Calculated properties

[LAK on r2SCAN geometries] amorphous gallium-zinc oxide (2:1 Ga:Zn), Ga atom (bonded to 4 O; 3.34 Å from the defect) at an O vacancy (charge 0; the missing O was bonded to 2 Ga and 1 Zn; nearest metals Ga at 1.5 Å, Ga at 1.7 Å, Zn at 2.2 Å, Ga at 3.2 Å and Ga at 3.3 Å) (remark: such values missed their lab check; a learned potential made the glass): C_Q (e²qQ/h) of ⁷¹Ga = -12.8 MHz
[B2GP-PLYP-D3(BJ)//ωB97X-D3(BJ)] gaseous SnMe3(OSiH3), name: trimethyl(siloxo)tin (remark: not checked against measurements): vertical IE = 9.86 eV, IP_ad = 8.88 eV